Calculated properties

With harmonic transition-state theory on optB88-vdW//rev-vdW-DF2, we obtain for the reaction BF* → B* + F* on Rh(100) (remark: the same calculation in rev-vdW-DF2 missed its lab check on barriers) a 200 °C forward rate constant, log10(k/s⁻¹) of -5.5, a 300 °C forward rate constant, log10(k/s⁻¹) of -2.3, a 400 °C forward rate constant, log10(k/s⁻¹) of -0.1 and a log10 of the site-normalized backward rate constant in s⁻¹ at unit coverages, 300 °C of 6.2.
With DFT-r2SCAN, we obtain for an O atom (bonded to 2 Ga and 1 Zn at 1.83 to 2.02 Å) in amorphous Ga-Zn-O with Ga:Zn = 2:1 (quenched, defect-free, sample ID 6) (remark: such values missed their lab check; a learned potential made the glass) a ¹⁷O QCC (C_Q) of 6.19 MHz and a quadrupolar asymmetry parameter η<sub>Q</sub> of 0.41.
With optB88-vdW//rev-vdW-DF2, we obtain for CN* on Al/Ru-terminated RuAl(110) (remark: the same calculation in rev-vdW-DF2 missed its lab check) a formation energy relative to CH<sub>4</sub>(g), NH<sub>3</sub>(g) and H<sub>2</sub>(g) of 1.71 eV.
With r2SCAN+rVV10, we obtain for the band of the Si-H stretch of SiH bonded to three Si (2 modes per cell) at the reacting site after the step SiH2Cl2(g) → SiH2Cl* + Cl* (at two bonded surface atoms (bare Si and bare Ge)) on otherwise H-terminated Si(110) (1.3 nm² surface cell) (remark: the product may have lower forms) a harmonic freq. (intensity-weighted avg.) of 2182 cm-1, an anharmonic wavenumber ν̃_anh (Morse approximation) of 2104 cm-1 and a harmonic frequency of the deuterated isotopologue (D replacing H) of 1569 cm-1.
With HSE06 on r2SCAN geometries, we obtain for an O atom (bonded to 3 In at 2.08 to 2.13 Å) (the lower in coupling of 2 such) in amorphous In-Ga-Zn oxide (In:Ga:Zn = 3:1:1) (defect-free, quenched sample 8) (remark: such values missed their lab check; a learned potential made the glass) a ¹⁷O QCC (C_Q) of 5.25 MHz.
Calculations on an F atom (bonded to C) of intact adsorbed CF on (2×2)-O_hcp/Ru(0001) at θ_O = 0.25 (adsorbed at an areal density of 0.99/nm²) with RPBE ΔSCF on r2SCAN+rVV10 geometries (remark: its lab check passed, but had no case like this; at best metastable, as a reacted form is lower) yield a BE(F 1s) relative to the Fermi edge with single-line experimental calibration of 685.75 eV.
With r2SCAN+rVV10//rev-vdW-DF2, we obtain for an adsorbed hydrogen atom on an iridium (211) surface already carrying 2.2 cyclopentadienyl ligands per square nanometer (supercell area of 1.82 nm²) (remark: the same calculation in rev-vdW-DF2 missed its lab check on clean surfaces) an E<sub>form</sub> (ref. H<sub>2</sub>(g)) of -0.69 eV.
With DFT-r2SCAN, we obtain for Sc on Si's site next to interstitial F in 4H-SiC (P63mc) (4H polytype, charge -2, Cs symmetry, local vibrational mode: the highest of 4, mostly of atoms other than the defect's F) a mode KE fraction on one C at 2.24 Å from defect F (higher of 2 values) of 0.59, a lower of the kinetic energy distribution (KED) fractions for the 2 carbon atoms 2.24 Å from the defect's fluorine of 0.21, a fractional contribution of a nearby silicon atom to the kinetic energy of the mode (greater of 2 such contributions) of 0.08 and a fraction of the mode's kinetic energy on a nearby Si atom (smaller contribution of 2 such atoms) of 0.03.